DFT results

Task: estimate the HSE06 + transition-state theory with a kT/h prefactor result for near-interface oxygen vacancy in a-Al2O3/a-InGaZnO4 (0.2 Å into the amorphous InGaZnO4 from interface 1, total charge +1, reaction: H in the O vacancy → the vacancy + H on a nearby anion) (remark: one path at one site in one model; the products have a lower arrangement; not checked against measurements).
Answer: log10 kr (s⁻¹, ZPE-corrected, T = 125 °C) -0.5 and log10 kr (s⁻¹, ZPE-corrected, T = 400 °C) 5.2

Q: What does r2SCAN + transition-state theory with a kT/h prefactor give for a dangling bond of N3≡Ga• type near the GaN(0001)/Al2SiO5 interface (0.9 Å into the GaN from interface 1, the Ga face, (0001), of GaN against Al2SiO5, total charge 0, reaction: Ga• + HF → Ga-F + H) (remark: one path at one site in one model; not checked against measurements)?
A: The log10 kr (s⁻¹, ZPE-corrected, T = 125 °C) is 3.8 and the log10 kr (s⁻¹, ZPE-corrected, T = 400 °C) is 7.8.